Calculated properties

1. B<sub>6</sub>CLi in Amm2: r²SCAN+SOC undoped conductivity over relaxation time (a, 900 K) 0.00074 ×10¹⁸ per Ω m s, undoped conductivity over relaxation time (b, 900 K) 0.00024 ×10¹⁸ per Ω m s, undoped conductivity over relaxation time (c, 900 K) 0.00064 ×10¹⁸ per Ω m s
2. ordered Mg<sub>0.25</sub>Cd<sub>0.75</sub>S in P-43m, electron carriers: HSE06+SOC highest power factor over relaxation time (300 K) 1.8 ×10¹⁰ W/(m K² s), highest power factor over relaxation time (600 K) 5.1 ×10¹⁰ W/(m K² s), highest power factor over relaxation time (900 K) 9.1 ×10¹⁰ W/(m K² s)
3. O<sub>6</sub>Rb<sub>3</sub>Sr<sub>2</sub>U in C2/m, calculated at 600 K: r²SCAN+U median free path (heat carriers) 6.7 nm, median speed (heat carriers) 2.3 km/s, median lifetime (heat carriers) 3.5 ps
4. MnSe<sub>5</sub>Zn<sub>4</sub> in R3m: r2SCAN highest phonon frequency 255 cm-1, mean phonon frequency 153 cm-1, Debye temperature of the mean phonon frequency 293 K, widest phonon gap 0 cm-1, zero point energy 28.4 meV/atom, isochoric specific heat at 298 K 0.333 J/(g K)
5. tristrontium dibismuthide (Sr<sub>3</sub>Bi<sub>2</sub>) in R-3, calculated at 600 K: r²SCAN+rVV10 cubic forces at classical thermal displacements percent of harmonic 27, four phonon percent of heat carrying phonons scattering 10, tunnelling percent of conductivity 24
6. BrK<sub>3</sub>Mo<sub>2</sub>O<sub>7</sub> in P6<sub>3</sub>/mmc: r2SCAN electron Frohlich coupling 11.8, mean longitudinal polar phonon 28 meV
7. GeMg<sub>2</sub>N<sub>4</sub>Sn in Pmn2<sub>1</sub>, calculated at 300 K: r2SCAN cubic forces at classical thermal displacements percent of harmonic 15, four phonon percent of heat carrying phonons scattering 2, tunnelling percent of conductivity 0.00
8. tin diselenide (SnSe<sub>2</sub>) in R-3m: r²SCAN+rVV10 energy above hull 6 meV/atom, cohesive energy 3.39 eV/atom, density 5.72 g/cm³, formation energy with spin-orbit coupling -0.433 eV/atom [experiment: SnSe2 (P-3m1): cohesive energy 3.03 eV per atom (heats of formation), formation enthalpy -124.7 kJ/mol (298 K); SnSe2 (trigonal, P-3m1): density 6.01 g/cm³]